Calculated properties

1. CsK2Br3 (Immm): PBEsol elastic Debye temperature 143.5 K
2. MgCo₆P₄ (P-6m2), carbon substituting for phosphorus (9-fold site), 1 in every 12 substituted: HSE06 density of states within about 0.4 eV of the Fermi level 0.285 states/eV per atom
3. CdHgTe2 (I-42d), (110) surface, 11.5 Å film: r²SCAN+D3(BJ)-ATM surface energy 0.30 J/m2
4. Mg2Ni3O8 (C2/m), Co substituting for Ni (site 1 of 2), 1 in 6: HSE06 lattice constant a 9.958 Å, lattice constant b 5.555 Å, lattice constant c 4.731 Å, mean distance from the doped site to its 6 nearest neighbours 1.851 Å, change in volume per atom -0.218 %